DFT results

GaN, pair made of a lithium-on-gallium substitution and an interstitial hydrogen atom, total magnetic moment 1 μB for q = 0 and 0 μB for q = -1 by HSE06 (remark: such values missed their lab check) -> effective mode energy in charge state 0, one-dimensional 0/-1 configuration coordinate 33 meV, lattice relaxation energy in charge state -1, starting from the relaxed structure of charge state 0 0.71 eV, mean number of phonons emitted (Huang–Rhys factor) on relaxing in charge state -1 from the charge 0 geometry 16, effective mode energy in charge state -1, one-dimensional 0/-1 configuration coordinate 39 meV, free-to-bound emission linewidth at 0 K (electron capture in charge state 0) 0.45 eV
AlN, carbon-on-nitrogen substitution, total magnetic moment 2 μB for q = +1 and 1 μB for q = 0 by r2SCAN (remark: such values missed their lab check) -> effective mode energy in charge state +1, one-dimensional +1/0 configuration coordinate 47 meV, lattice relaxation energy in charge state 0, starting from the relaxed structure of charge state +1 0.70 eV, mean number of phonons emitted (Huang–Rhys factor) on relaxing in charge state 0 from the charge +1 geometry 11, effective mode energy in charge state 0, one-dimensional +1/0 configuration coordinate 56 meV, free-to-bound emission linewidth at 0 K (electron capture in charge state +1) 0.52 eV
m-HfO2, native oxygen interstitial, total magnetic moment 1 μB for q = -1 and 0 μB for q = -2 by r2SCAN (remark: one charge is never the lowest (negative U); such values missed their lab check) -> effective mode energy in charge state -1, one-dimensional -1/-2 configuration coordinate 24 meV, lattice relaxation energy in charge state -2, starting from the relaxed structure of charge state -1 1.74 eV, mean number of phonons emitted (Huang–Rhys factor) on relaxing in charge state -2 from the charge -1 geometry 58, effective mode energy in charge state -2, one-dimensional -1/-2 configuration coordinate 27 meV, free-to-bound emission linewidth at 0 K (electron capture in charge state -1) 0.60 eV
4H-SiC (P63mc), Be on Si's site next to interstitial H, on the quasi-cubic site of Si, net spin 1 μB at charge 0 and 0 μB at charge -1, in a metastable form at charge -1 by DD-r2SCAN (remark: such values missed their lab check) -> effective mode energy in charge state 0, one-dimensional 0/-1 configuration coordinate 49 meV, lattice relaxation energy in charge state -1, starting from the relaxed structure of charge state 0 0.52 eV, mean number of phonons emitted (Huang–Rhys factor) on relaxing in charge state -1 from the charge 0 geometry 6.5, effective mode energy in charge state -1, one-dimensional 0/-1 configuration coordinate 75 meV, free-to-bound emission linewidth at 0 K (electron capture in charge state 0) 0.51 eV
beta-Ga2O3, silver-on-gallium substitution, Ga sublattice position coordinated by 6 O atoms, mean separation 2.00 Å, total spin magnetization 0 μB (charge state +2), 1 μB (charge state +1) by r2SCAN (remark: one charge would lose its carrier to a band; such values missed their lab check) -> effective mode energy in charge state +2, one-dimensional +2/+1 configuration coordinate 35 meV, lattice relaxation energy in charge state +1, starting from the relaxed structure of charge state +2 0.73 eV, mean number of phonons emitted (Huang–Rhys factor) on relaxing in charge state +1 from the charge +2 geometry 16, effective mode energy in charge state +1, one-dimensional +2/+1 configuration coordinate 36 meV, free-to-bound emission linewidth at 0 K (electron capture in charge state +2) 0.46 eV
InGaZnO4 (P2/m), interstitial F next to interstitial H, with its cations ordered, net spin 2 μB at charge +2 and 1 μB at charge +1 by HISS (remark: the same atoms are lower as another defect; such values missed their lab check) -> effective mode energy in charge state +2, one-dimensional +2/+1 configuration coordinate 31 meV, lattice relaxation energy in charge state +1, starting from the relaxed structure of charge state +2 1.38 eV, mean number of phonons emitted (Huang–Rhys factor) on relaxing in charge state +1 from the charge +2 geometry 39, effective mode energy in charge state +1, one-dimensional +2/+1 configuration coordinate 31 meV, free-to-bound emission linewidth at 0 K (electron capture in charge state +2) 0.53 eV
Si, interstitial cadmium atom, spin-polarized, total moment 1 μB at charge state +1 and 0 μB at charge state 0, not the lowest-energy structure but a metastable one at charge state +1 by r2SCAN (remark: one charge is never the lowest (negative U); one vibration describes it poorly; one charge would lose its carrier to a band; such values missed their lab check) -> effective mode energy in charge state +1, one-dimensional +1/0 configuration coordinate 9 meV, mean number of phonons emitted (Huang–Rhys factor) on relaxing in charge state 0 from the charge +1 geometry 47, effective mode energy in charge state 0, one-dimensional +1/0 configuration coordinate 11 meV, free-to-bound emission linewidth at 0 K (electron capture in charge state +1) 0.06 eV
zinc-blende InP (F-43m), Si on P's site, net spin 1 μB at charge 0 and 0 μB at charge -1 by HISS (remark: such values missed their lab check) -> effective mode energy in charge state 0, one-dimensional 0/-1 configuration coordinate 15 meV, lattice relaxation energy in charge state -1, starting from the relaxed structure of charge state 0 0.30 eV, mean number of phonons emitted (Huang–Rhys factor) on relaxing in charge state -1 from the charge 0 geometry 14, effective mode energy in charge state -1, one-dimensional 0/-1 configuration coordinate 21 meV, free-to-bound emission linewidth at 0 K (electron capture in charge state 0) 0.20 eV
ZnO, manganese-on-zinc substitution, total magnetic moment 3 μB for q = +2 and 4 μB for q = +1 by HSE06 (remark: such values missed their lab check) -> effective mode energy in charge state +2, one-dimensional +2/+1 configuration coordinate 49 meV, lattice relaxation energy in charge state +1, starting from the relaxed structure of charge state +2 1.22 eV, mean number of phonons emitted (Huang–Rhys factor) on relaxing in charge state +1 from the charge +2 geometry 24, effective mode energy in charge state +1, one-dimensional +2/+1 configuration coordinate 47 meV, free-to-bound emission linewidth at 0 K (electron capture in charge state +2) 0.62 eV
HfZrO4 (Pc), Cu on Hf's site, net spin 3 μB at charge +2 and 4 μB at charge +1, in a metastable form at charge +2 by HSE06 (remark: the same atoms are lower as another defect; may be a broken-symmetry spin state; one charge is never the lowest (negative U); the spin is unsure; such values missed their lab check) -> effective mode energy in charge state +2, one-dimensional +2/+1 configuration coordinate 26 meV, lattice relaxation energy in charge state +1, starting from the relaxed structure of charge state +2 0.98 eV, mean number of phonons emitted (Huang–Rhys factor) on relaxing in charge state +1 from the charge +2 geometry 27, effective mode energy in charge state +1, one-dimensional +2/+1 configuration coordinate 29 meV
monoclinic ZrO2, lithium-on-zirconium substitution, total magnetic moment 0 μB for q = -1 and 1 μB for q = -2 by r2SCAN (remark: one charge is never the lowest (negative U); one vibration describes it poorly; such values missed their lab check) -> effective mode energy in charge state -1, one-dimensional -1/-2 configuration coordinate 94 meV, effective mode energy in charge state -2, one-dimensional -1/-2 configuration coordinate 33 meV
hexagonal La2O3 (P-3m1), interstitial H, net spin 1 μB at charge 0 and 0 μB at charge -1, in a metastable form at charge 0 by r2SCAN (remark: one charge is never the lowest (negative U); such values missed their lab check) -> effective mode energy in charge state 0, one-dimensional 0/-1 configuration coordinate 25 meV, lattice relaxation energy in charge state -1, starting from the relaxed structure of charge state 0 1.16 eV, mean number of phonons emitted (Huang–Rhys factor) on relaxing in charge state -1 from the charge 0 geometry 36, effective mode energy in charge state -1, one-dimensional 0/-1 configuration coordinate 27 meV, free-to-bound emission linewidth at 0 K (electron capture in charge state 0) 0.49 eV
beta-Si3N4, missing silicon atom, total magnetic moment 2 μB for q = 0 and 1 μB for q = -1 by r2SCAN (remark: such values missed their lab check) -> effective mode energy in charge state 0, one-dimensional 0/-1 configuration coordinate 60 meV, lattice relaxation energy in charge state -1, starting from the relaxed structure of charge state 0 0.60 eV, mean number of phonons emitted (Huang–Rhys factor) on relaxing in charge state -1 from the charge 0 geometry 7.4, effective mode energy in charge state -1, one-dimensional 0/-1 configuration coordinate 68 meV, free-to-bound emission linewidth at 0 K (electron capture in charge state 0) 0.49 eV